rhombohedral Sn2AlTaO6 [No. 148] by PBEsol -> lowest optical phonon frequency at Γ (imaginary shown as negative) -100.7 cm-1, one-third of the trace of the high-frequency dielectric tensor 7.386, direction-averaged n(0) 2.718
Ti2WAu [Ama2] by r2SCAN (remark: doubtful: the average over energy may be far from the value at the Fermi level itself, and can even change the other way) -> density of states within about 0.2 eV of the Fermi energy 0.659 states/eV per atom
CaBi2HfO6 [R3], -1.2% biaxial strain in the (0001) plane by HSE06 -> lattice parameter along the a axis 5.859 Å, lattice parameter c 15.12 Å, calculated density 8.118 g/cc, average nearest-neighbour interatomic distance 2.139 Å, shortest Bi nearest-neighbour distance 2.196 Å, distance from Bi to its farthest first-shell neighbor 2.654 Å
monoclinic Ca2YAgSe4 [No. 10] by r2SCAN+D3(BJ)-ATM -> electron effective mass m* 0.45 m_0
Mg2In [Pmmn] by HSE06 -> density of states within about 0.2 eV of the Fermi energy 0.281 states/eV per atom
ScPt2Ga4 [R-3m] by r2SCAN -> calculated density 10.23 g/cc, average nearest-neighbour interatomic distance 2.586 Å, lattice parameter along the a axis 4.339 Å, lattice parameter c 21.33 Å, average Pt-site bond length (11 nearest neighbors) 2.773 Å
trigonal La3YS6 [No. 156], -1.5% (11-20) biaxial strain by r2SCAN -> lattice parameter along the a axis 4.555 Å, lattice parameter c 14.10 Å, calculated density 4.504 g/cc, average nearest-neighbour interatomic distance 2.816 Å, shortest S nearest-neighbour distance 2.704 Å, distance from S to its farthest first-shell neighbor 3.700 Å
ZnAsP [I212121] by LDA -> formation enthalpy -0.1 eV atom⁻¹
orthorhombic Zn4STe3 [No. 25] by SCAN (remark: doubtful: it includes the strain energy of another functional's geometry) -> formation enthalpy -0.6 eV atom⁻¹
rhombohedral PtAlO2 [No. 166] by PBEsol (remark: without LO-TO splitting) -> ω_max(Γ) 778 cm-1
hcp metallic silver [No. 194] by r2SCAN -> density of states within about 0.4 eV of the Fermi energy 0.272 states/eV per atom, ω_max(Γ) of the simulation cell 164.2 cm-1
rhombohedral In2Ga3As3Sb2 [No. 160] by r2SCAN -> volume 28 A^3/atom